DFT results

| Compound | Space group | Functional | Remark | Net magnetic moment [μB/atom] |
|---|---|---|---|---|
| ThN2H2 | P2_1/c | r²SCAN+rVV10 | - | 0.00 |
| inverse spinel magnesium orthostannate | Imma | r²SCAN+rVV10 | - | 0.00 |
| dinickel silicide | I4/mmm | PBE | - | 0.00 |
| V2ScCs3O8 | P-3m1 | r²SCAN | - | 0.00 |
| Pt5TaSi | P4/nmm | r²SCAN | - | 0.00 |
| LaCoGa2Ge | I4mm | r²SCAN | - | 0.00 |
| HfSi3 | Cmcm | r²SCAN | - | 0.00 |
| Al4NiNd | Cmcm | r²SCAN | 4f moments left out | 0.00 |
| NiScSi2 | Cmcm | r²SCAN | - | 0.00 |
| Na2Ge4O9 | C2 | r²SCAN | - | 0.00 |
| GaTh | Cmcm | PBE | - | 0.00 |
| YSnSbO6 | P312 | r²SCAN | - | 0.00 |